Calculated properties

ordered Al₀.₅In₀.₅N (No. 129) | PBE | Voigt–Reuss–Hill shear modulus: 96.16 GPa | VRH-averaged elastic modulus E: 244.4 GPa | single-crystal elastic constant C11: 384.7 GPa | single-crystal elastic constant C12: 50.80 GPa | single-crystal elastic constant C13: 120.3 GPa
Mg₂CdHg₃O₆ (No. 146) | MACE-MPA-0 (machine-learned potential) | Voigt–Reuss–Hill shear modulus: 18.24 GPa | VRH-averaged elastic modulus E: 51.03 GPa | single-crystal elastic constant C11: 103.9 GPa | single-crystal elastic constant C12: 66.40 GPa | single-crystal elastic constant C13: 67.14 GPa | single-crystal elastic constant C33: 162.8 GPa
Al4PAsSb2 (P3m1) | PET-MAD-S 1.6 (machine-learned potential) | Voigt–Reuss–Hill shear modulus: 33.52 GPa | VRH-averaged elastic modulus E: 84.98 GPa | single-crystal elastic constant C11: 106.1 GPa | single-crystal elastic constant C12: 41.19 GPa | single-crystal elastic constant C13: 30.49 GPa | single-crystal elastic constant C33: 132.4 GPa
Mn2Fe5 (R-3m) | MEAM (force field) | Voigt–Reuss–Hill shear modulus: 41.06 GPa | VRH-averaged elastic modulus E: 113.5 GPa | single-crystal elastic constant C11: 240.6 GPa | single-crystal elastic constant C12: 131.0 GPa | single-crystal elastic constant C13: 110.7 GPa | single-crystal elastic constant C33: 259.2 GPa